Computed values

monoclinic P21/c ZrO2 co-doped with La (3.12%) and V (3.12%) on the cation sublattice, stress-free, one quasi-random Zr30LaVO64 cell | r²SCAN (remark: not checked against measurements) | shortest lattice parameter of the pseudocubic cell: 5.173 Å | intermediate pseudo-cubic cell parameter: 5.200 Å | longest pseudocubic lattice constant: 5.387 Å